Simulation summary

Ti8C3N2 (C2/m), neutral C-on-N antisite, 26-atom cell
functional: r2SCAN
density of states within about 0.4 eV of the Fermi level: 0.450 states/eV per atom

HfZrTi3N5 (I4mm), neutral Ti antisite on the Hf site, 50-atom cell, from the pure elements
functional: PBEsol
formation energy: -0.08 eV

PtPd6Au2 (100) (C2/m), 12.5 Å film
functional: PBEsol
work function: 5.14 eV

RhTeCl (C2/m), two-dimensional (2D) nanosheet, 2 layers
functional: HSE06+D3(BJ)
electron affinity: 4.20 eV

V6AlSn (Pm-3), Si-on-Al substitution, 1 in 4
functional: PBEsol
density of states within about 0.4 eV of the Fermi level: 1.326 states/eV per atom

gamma-CuTi-type TiAg (101), 8.1 Å film
functional: HSE06
remark: doubtful
density of states within about 0.2 eV of the Fermi level: 0.513 states/eV per atom

Pt2B (P63/mmc), F substituting for B, 1 in 8
functional: r2SCAN
substitution energy: 0.91 eV

Y8SiAs4S3 (R-3m), neutral As vacancy (site 2 of 2), 32-atom cell, from the pure elements
functional: PBEsol
formation energy: 3.62 eV

WCoNi2 (I4/mmm)
functional: PBEsol
density of states within about 0.2 eV of the Fermi level: 0.790 states/eV per atom
mean Fermi velocity: 2.676 10⁵ m/s
shear modulus (Hill average): 124.1 GPa
Young's modulus (Hill average): 325.3 GPa
elastic constant C11: 389.7 GPa
elastic constant C12: 261.0 GPa

Ag2FeSnS4 (Fmm2), Bi-on-Sn substitution, 1 in 4
functional: PBEsol+U
remark: doubtful: the moment doesn't fit the electron count, so bands are partly filled on this k-mesh
net spin moment of the cell: 0.770 μB
largest spin moment on one atom: 3.570 μB

ZnAlAsS (Cm)
functional: PET-OMat-S (machine-learned potential)
shear modulus (Hill average): 35.89 GPa
Young's modulus (Hill average): 90.82 GPa
Poisson's ratio (Hill average): 0.265
longitudinal speed of sound in a polycrystal: 5.458 km/s
transverse speed of sound in a polycrystal: 3.086 km/s
elastic Debye temperature: 364.9 K

Pd4Te5S3 (P3m1), neutral Te vacancy (site 2 of 5), 36-atom cell, from the pure elements
functional: rVV10
formation energy: 0.83 eV

A15 trimolybdenum silicide (Pm-3n), Na-on-Mo substitution, 1 in 24
functional: r2SCAN
lattice constant a: 4.893 Å
mean distance from the doped site to its 14 nearest neighbours: 2.853 Å
change in volume per atom: 0.467 %

Sc3PdNi2 (P4/mmm)
functional: LDA
density of states within about 0.2 eV of the Fermi level: 0.630 states/eV per atom

GeSiC (I-4m2), (100) surface, 5.0 Å film
functional: r2SCAN+D3(BJ)
work function: 5.10 eV

Ga3NPAs (Imm2)
functional: r2SCAN
calculated smallest direct gap: 0.172 eV